Calculated properties

When the initial uptake of tricarbonyl(2,3-dimethylbutadiene)ruthenium after the inhibitor acetic acid (100 Pa; a full layer wherever it stays) on bare TiN(100) versus amorphous Si3N4 with 4.3 NH2 and 4.3 NH per nm² (precursor at 10 Pa) is calculated with transition-state theory on optB88-vdW//r²SCAN+rVV10 (no better than guessing on published processes) (remark: r2SCAN+rVV10 missed its lab check on sticking probabilities; first steps on ideal surfaces, not a film's selectivity; one patch of a glass that a learned potential made; the slab has a lower form; this approach missed its lab check on selectivity; uptake on Si3N4 may be too low; uptake on TiN(100) may be too low), the log₁₀ of the uptake selectivity ratio, TiN(100) over Si₃N₄, at 150 °C is -22.2, the log₁₀ of the uptake selectivity ratio, TiN(100) over Si₃N₄, at 250 °C is -17.8 and the log₁₀ of the uptake selectivity ratio, TiN(100) over Si₃N₄, at 350 °C is -14.1.